Computed values

rutile-type VF2; RPBE//rev-vdW-DF2 (remark: not checked against measurements; has imaginary modes; open d shells are described poorly without a U); harmonic free energy of formation at 200 °C (from solid V and F2 gas at 1 bar): -2.122 eV/atom; harmonic free energy of formation at 300 °C (from solid V and F2 gas at 1 bar): -2.068 eV/atom; harmonic free energy of formation at 400 °C (from solid V and F2 gas at 1 bar): -2.015 eV/atom
B2 NiAl in Pm-3m; r2SCAN+rVV10//rev-vdW-DF2 (remark: not checked against measurements); harmonic free energy of formation at 200 °C: -0.661 eV/atom; harmonic free energy of formation at 300 °C: -0.660 eV/atom; harmonic free energy of formation at 400 °C: -0.659 eV/atom
Zr5Al4 in P63/mcm, No. 193; RPBE//rev-vdW-DF2 (remark: not checked against measurements); harmonic free energy of formation at 200 °C: -0.399 eV/atom; harmonic free energy of formation at 300 °C: -0.395 eV/atom; harmonic free energy of formation at 400 °C: -0.391 eV/atom
HfB12 in Fm-3m, No. 225; r2SCAN+rVV10//rev-vdW-DF2 (remark: not checked against measurements); harmonic free energy of formation at 200 °C: -0.213 eV/atom; harmonic free energy of formation at 300 °C: -0.215 eV/atom; harmonic free energy of formation at 400 °C: -0.217 eV/atom
MoAl5 in P6322, No. 182; RPBE//rev-vdW-DF2 (remark: not checked against measurements); harmonic free energy of formation at 200 °C: -0.210 eV/atom; harmonic free energy of formation at 300 °C: -0.205 eV/atom; harmonic free energy of formation at 400 °C: -0.200 eV/atom
IrAl3 in P63/mmc; optB88-vdW//rev-vdW-DF2 (remark: not checked against measurements); harmonic free energy of formation at 200 °C: -0.669 eV/atom; harmonic free energy of formation at 300 °C: -0.666 eV/atom; harmonic free energy of formation at 400 °C: -0.663 eV/atom
CrB-type ScSi; rev-vdW-DF2 (remark: not checked against measurements); harmonic free energy of formation at 200 °C: -0.835 eV/atom; harmonic free energy of formation at 300 °C: -0.831 eV/atom; harmonic free energy of formation at 400 °C: -0.827 eV/atom
AlB2-type ScB2; optB88-vdW//rev-vdW-DF2 (remark: not checked against measurements); harmonic free energy of formation at 200 °C: -0.878 eV/atom; harmonic free energy of formation at 300 °C: -0.875 eV/atom; harmonic free energy of formation at 400 °C: -0.872 eV/atom
Hf3P2 in Pnma, No. 62; RPBE//rev-vdW-DF2 (remark: not checked against measurements); harmonic free energy of formation at 200 °C (from solid Hf and black phosphorus): -1.106 eV/atom; harmonic free energy of formation at 300 °C (from solid Hf and black phosphorus): -1.101 eV/atom; harmonic free energy of formation at 400 °C (from solid Hf and black phosphorus): -1.096 eV/atom
Pt2Si3 in P63/mmc; r2SCAN+rVV10//rev-vdW-DF2 (remark: not checked against measurements; has imaginary modes); harmonic free energy of formation at 200 °C: -0.542 eV/atom; harmonic free energy of formation at 300 °C: -0.546 eV/atom; harmonic free energy of formation at 400 °C: -0.550 eV/atom
gamma-Nb4N3 in I4/mmm; RPBE//rev-vdW-DF2 (remark: not checked against measurements); harmonic free energy of formation at 200 °C (from solid Nb and N2 gas at 1 bar): -0.639 eV/atom; harmonic free energy of formation at 300 °C (from solid Nb and N2 gas at 1 bar): -0.598 eV/atom; harmonic free energy of formation at 400 °C (from solid Nb and N2 gas at 1 bar): -0.557 eV/atom
Sc7Cl12 in R-3; optB88-vdW//rev-vdW-DF2 (remark: not checked against measurements; has imaginary modes; its phonons are doubtful; open d shells are described poorly without a U); harmonic free energy of formation at 200 °C (from solid Sc and Cl2 gas at 1 bar): -1.791 eV/atom; harmonic free energy of formation at 300 °C (from solid Sc and Cl2 gas at 1 bar): -1.740 eV/atom; harmonic free energy of formation at 400 °C (from solid Sc and Cl2 gas at 1 bar): -1.689 eV/atom
V4P3 in Cmcm; optB88-vdW//rev-vdW-DF2 (remark: not checked against measurements); harmonic free energy of formation at 200 °C (from solid V and black phosphorus): -0.792 eV/atom; harmonic free energy of formation at 300 °C (from solid V and black phosphorus): -0.784 eV/atom; harmonic free energy of formation at 400 °C (from solid V and black phosphorus): -0.776 eV/atom